When Ca on Ga's site next to N on O's site in β-Ga2O3 (C2/m) (charge +3, spin 1/2, on the O site with 3 Ga at a mean 1.91 Å and the Ga site with 6 O at a mean 2.00 Å, about C1 symmetry, nucleus: Ga with 3 O at 1.78 to 1.79 Å and 1 N at 2.24 Å, 2.24 Å from the atom with the most spin) is calculated with HSE06 (remark: the isotropic part lacks core polarization), the ⁶⁹Ga principal hyperfine coupling constant (smallest in magnitude) is -20.1 MHz, the ⁶⁹Ga principal hyperfine coupling constant (second largest in magnitude) is -28.9 MHz and the largest-magnitude principal value of the ⁶⁹Ga hyperfine tensor is -30.6 MHz.

We ran HSE06 on Ca on Ga's site next to interstitial H in wurtzite GaN (P63mc) (charge +1, spin 1/2, about C1 symmetry, nucleus: Ga with 4 N at 1.93 to 1.96 Å, 1.96 Å from the atom with the most spin) (remark: the isotropic part lacks core polarization) and found that its ⁶⁹Ga principal hyperfine coupling constant (smallest in magnitude) is -97.5 MHz, its ⁶⁹Ga principal hyperfine coupling constant (second largest in magnitude) is -102 MHz and its largest-magnitude principal value of the ⁶⁹Ga hyperfine tensor is -104 MHz.